formula & space group & theory & stiffness coefficient c11 [GPa] & stiffness coefficient c12 [GPa] & stiffness coefficient c13 [GPa] & stiffness coefficient c33 [GPa] & stiffness coefficient c44 [GPa] & stiffness coefficient c14 [GPa] \\
\hline
Y5BiSb4 & R-3m & r2SCAN+rVV10 & 115 & 32.4 & 46.6 & 101 & 55.4 & 19.8 \\